Crystal & Space group & Theory & Remark & Electron-phonon resistivity at 300 K [μΩ cm] \\
\hline
WV3N4 & P3m1 & DFT-PBEsol & - & 98.6 \\
Sr2ZnGe3 & Cm & DFT-PBEsol & doubtful & 109.5 \\